First-principles data

[HSE06] Ir2Rh (P-3m1): ΔHf = -0.02 eV per atom
[PBEsol] In3Fe (P42/mnm): ΔHf = 0.02 eV per atom
[PBEsol] ZrTiNSe (R3m): ΔHf = -1.54 eV per atom
[r2SCAN] CuPt-ordered AlGaAs2: ΔHf = -0.54 eV per atom
[PBEsol] VMoP2 (Imm2): ΔHf = -0.85 eV per atom
[LDA] MoW3S4O4 (Pm): ΔHf = -1.63 eV per atom
[LDA] VTi2C2Si (P-6m2): ΔHf = -0.82 eV per atom
[MACE-MPA-0 (machine-learned potential)] AgAlTe2O8 (C2/m): ΔHf = -1.29 eV per atom
[PET-OMAD-S (machine-learned potential)] Mo5W3 (Im-3m): ΔHf = 0.00 eV per atom
[HSE06] CaRh3Ga2 (P6/mmm): ΔHf = -0.80 eV per atom
[r2SCAN] CoMo3 (Pm-3n) (remark: doubtful): ΔHf = 0.10 eV per atom
[r2SCAN] SnInAgZr (Pmmm): ΔHf = -0.29 eV per atom
[PET-OMAD-S (machine-learned potential)] Zr3MgN (Pmmm): ΔHf = -0.83 eV per atom
[HSE06] Ag2CuSc (P4mm): ΔHf = -0.14 eV per atom
[r2SCAN+rVV10] Al3YSc2N6 (P3m1): ΔHf = -1.68 eV per atom
[OFR2] InTi2N (R-3m): ΔHf = -1.20 eV per atom